At the r2SCAN level, interstitial S in RuAl [Pm-3m] (under 1 bar each of H2S and H2, if no compound forms) (remark: not checked against measurements) shows a log10 of the sulfur solubility (atoms per host atom) at 100 °C of -43.2, a log10 of the sulfur solubility (atoms per host atom) at 400 °C of -25.2 and a log10 of the sulfur solubility (atoms per host atom) at 800 °C of -16.7.

According to r2SCAN, a S interstitial defect in cubic Cu [#225] (under 1 bar each of H2S and H2, if no compound forms) (remark: not checked against measurements) has a log10 of the sulfur solubility (atoms per host atom) at 100 °C of -41.3, a log10 of the sulfur solubility (atoms per host atom) at 400 °C of -24.0 and a log10 of the sulfur solubility (atoms per host atom) at 800 °C of -15.8.